We ran DFT-HSE06 on Au on Si's site next to interstitial Mn in diamond cubic Si (Fd-3m) (charge -1, spin 5/2, about C3v symmetry, nucleus: Au with 4 Si at 2.33 to 2.43 Å and 1 Mn at 2.52 Å, part of the defect, 2.52 Å from the atom with the most spin) (remark: transition-metal guests' couplings missed their lab check; sensitive to the k-mesh) and found that its isotropic hyperfine parameter a for ¹⁹⁷Au is -0.25 MHz and its b(¹⁹⁷Au) (A<sub>∥</sub> = A<sub>iso</sub> + 2b) is -0.76 MHz. We ran DFT-HSE06 on an Au substitutional on Si in zincblende SiC (3C polytype, charge +2, spin 1/2, about C3v symmetry, nucleus: Au with 4 C at 2.09 to 2.10 Å, part of the defect, 2.1 Å from the atom with the most spin) (remark: transition-metal guests' couplings missed their lab check; the orbital term is left out, and may be large) and found that its isotropic hyperfine parameter a for ¹⁹⁷Au is -74.6 MHz and its b(¹⁹⁷Au) (A<sub>∥</sub> = A<sub>iso</sub> + 2b) is 24.0 MHz. When an Au substitutional on Si in zincblende SiGe (an ordered alloy, charge +1, spin 1, about C1 symmetry, nucleus: Au with 4 Ge at 2.49 to 2.53 Å, part of the defect and with the most spin) is calculated with PBEsol on HSE06 geometries (remark: transition-metal guests' couplings missed their lab check; the ground state is unsure; the orbital term is left out, and may be large), the isotropic hyperfine parameter a for ¹⁹⁷Au is -11.1 MHz and the b(¹⁹⁷Au) (A<sub>∥</sub> = A<sub>iso</sub> + 2b) is -5.63 MHz.